Calculated properties

crystal  space group  case  theory  result
(010) monoclinic AgH₃NBr surface  P2₁/m  5.9 Å film  HISS  computed bandgap 4.34 eV
NiSnO3  R-3  (10-11) surface, 8.6 Å film  PBEsol  electron affinity (EA) 5.69 eV